According to r2SCAN+D3(BJ), ordered HfSe$_{0.5}$Te$_{1.5}$ [P$\bar{3}$m1, no. 164] has an a of 7.816 Å, a unit-cell edge length c of 6.700 Å, a crystallographic density D$_{x}$ of 7.671 g cm⁻³, a mean NN distance of 2.793 Å and an avg. distance from Se to its 3 NNs of 2.683 Å. According to HISS, a nanosheet of CdI$_{2}$ [R$\bar{3}$m, no. 166] (number of layers: 1) has a valence band maximum below the vacuum level of 7.34 eV. According to hybrid DFT (HSE06), PtAu$_{2}$Zn [P4mm, no. 99] has an incompressibility of 157 GPa. At the DFT (LDA) level, VMn$_{2}$Co (110) [Fm$\bar{3}$m, no. 225] (film 8.0 angstroms in thickness) (remark: doubtful) shows a vacuum work function of 4.54 eV. At the BLYP+D3 level, $\mathrm{S_{As}}$ in Li$_{4}$SrAs$_{2}$ [R$\bar{3}$m, no. 166] (1/14 substitution) (remark: doubtful) shows a net spin magnetization integrated over the cell of 0.234 Bohr magnetons and a maximum site-projected spin moment of 0.013 Bohr magnetons. According to DFT (r2SCAN), $\mathrm{V_{Cu}}^{0}$ (site 7 of 7) in RhAuCu$_{14}$ [Amm2, no. 38] (supercell of 48 atoms) has an average displacement of first-nearest-neighbor atoms away from the defect site of -0.023 Å and a maximum host-atom displacement Δr$_{max}$ of 0.092 Å. At the rev-vdW-DF2 level, Pb substituting for Au in purple plague (AuAl2) [Fm-3m] (1 in 16) (remark: doubtful) shows a density of states N(E) averaged over approximately E$_{F}$ ± 0.4 eV of 0.290 states/eV per atom. According to hybrid DFT (HSE06), $\mathrm{Si_{Ge}}$ (next to 4 Ge and 4 Zr) in ZrAuGe$_{2}$ [P4/nmm, no. 129] (1/16 substitution) has a density of states N(E) averaged over approximately E$_{F}$ ± 0.4 eV of 0.362 states/eV per atom. At the r2SCAN+D4 level, BiF$_{3}$ (100) [Pnma, no. 62] (film 9.8 angstroms in thickness) shows a surface energy γ of 0.61 J m⁻². At the PET-OMat-S (machine-learned potential) level, $\mathrm{Y_{In}}^{0}$ in YPd$_{9}$In$_{2}$ [P4/mmm, no. 123] (supercell size: 24 atoms, reference: pure elements) shows a formation energy E$_{f}$ of -1.59 eV. According to PBEsol+SOC, MgVO3 [Cmcm] has a maximum site-projected spin moment of 0.992 Bohr magnetons and a magnitude of the largest atomic orbital magnetic moment of 0.023 Bohr magnetons. According to MS-B86bl, TaNb3Cr3 [P6mm] (remark: doubtful: it includes the strain energy of another functional's geometry) has an alloy formation enthalpy from the P6/mmm parent compounds Ta$_{4}$Cr$_{3}$ and Nb$_{4}$Cr$_{3}$ of -0.698 meV/atom. According to PBEsol+DMFT, $\mathrm{V_{Cr}}^{0}$ in CrNi$_{6}$Sb [P4/mmm, no. 123] (supercell of 32 atoms) has a maximum long-time d-shell magnetic moment in the paramagnetic phase of 2.714 Bohr magnetons and a largest unscreened (instantaneous) d-shell local moment of 3.213 Bohr magnetons. At the rMS-RPBEl level, the (101) surface of Hf4NiSi [P4/mcc] (8.0 Å film) (remark: doubtful: it includes the strain energy of another functional's geometry) shows a surface energy γ of 2.01 J m⁻². According to HISS, Sr$_{8}$Ag [I4/mmm, no. 139] has a density of states N(E) averaged over approximately E$_{F}$ ± 0.2 eV of 0.968 states/eV per atom. According to DFT-PBEsol, AuO (110) [P2$_{1}$/c, no. 14] (film 14.0 angstroms in thickness) has a surface energy γ of 1.04 J m⁻². According to hybrid DFT (HSE06), Sc$_{2}$HfNiCu$_{2}$Al$_{3}$ (010) [Amm2, no. 38] (film 17.9 angstroms in thickness) has a theoretical E$_{gap}$ of 0.00 eV. According to DFT (r2SCAN), the (100) surface of Lu2Cu2In [P4/mbm] (7.2 Å film) has a surface energy γ of 1.49 J m⁻². According to rMS-RPBEl, $\mathrm{Pd_{Si}}$ in Mn5Si3-type Y$_{5}$Si$_{3}$ (1/12 substitution) has a density of states N(E) averaged over approximately E$_{F}$ ± 0.4 eV of 0.666 states/eV per atom. According to DFT (r2SCAN), SrNiF$_{4}$ (010) [Cmc2$_{1}$, no. 36] (film 7.2 angstroms in thickness) (remark: not the ground state) has a theoretical E$_{gap}$ of 2.84 eV. According to HSE12s+SOC, PtNiZn$_{3}$ (001) [C2/c, no. 15] (film 8.6 angstroms in thickness) (remark: doubtful: it includes the strain energy of another functional's geometry) has a surface energy γ of 1.28 J m⁻². At the DFT (r2SCAN) level, $\mathrm{V_{Cu}}^{0}$ in Sc$_{2}$Cu$_{2}$Bi [P4/mbm, no. 127] (supercell of 30 atoms) shows a density of states N(E) averaged over approximately E$_{F}$ ± 0.4 eV of 0.549 states/eV per atom. According to DFT-PBEsol, Mn2FeAl3 [P4/mmm] has a theoretical E$_{gap}$ of 0.00 eV. According to DFT-PBEsol, the (100) surface of SrTe2 [I4/mcm] (3.5 Å film) has a valence band maximum below the vacuum level of 4.59 eV. At the DFT (r2SCAN) level, Zr substituting for Hf in HfCuSn [P63mc] (1 in 12) shows a density of states N(E) averaged over approximately E$_{F}$ ± 0.4 eV of 0.343 states/eV per atom. At the PBEsol+U level, ordered Hg$_{0.5}$Zn$_{0.5}$S (010) [Pmc2$_{1}$, no. 26] (film 20.7 angstroms in thickness) (remark: doubtful: it includes the strain energy of another functional's geometry) shows a surface energy γ of 0.25 J m⁻². At the vdW-DF-C09 level, $\mathrm{Re_{Ta}}$ in L12 TaCo$_{3}$ [Pm$\bar{3}$m, no. 221] (1/8 substitution) shows a density of states N(E) averaged over approximately E$_{F}$ ± 0.4 eV of 1.021 states/eV per atom. At the DFT (LDA) level, Ti substituting for Zr in Zr2MoB6 [P6/mmm] (1 in 12) (remark: doubtful: the cells may be in different spin or electronic states, so their differences needn't come from the stated change) shows a net spin magnetization integrated over the cell of 0.144 Bohr magnetons. At the DFT (r2SCAN) level, Ba$_{5}$Ga$_{2}$Bi$_{5}$ (110) [C2/m, no. 12] (film 13.4 angstroms in thickness) shows a vacuum work function of 3.03 eV. According to hybrid DFT (HSE06), La$_{2}$Sc (10$\bar{1}$0) [R32, no. 155] (film 7.1 angstroms in thickness) (remark: doubtful: it includes the strain energy of another functional's geometry) has a surface energy γ of 0.82 J m⁻². At the HISS+SOC level, Sc$_{2}$BiTe [C2/m, no. 12] shows a theoretical E$_{gap}$ of 0.00 eV. According to r2SCAN+SOC, CaTaN$_{2}$ (11$\bar{2}$0) [R$\bar{3}$m, no. 166] (film 9.4 angstroms in thickness) has a vacuum work function of 2.34 eV.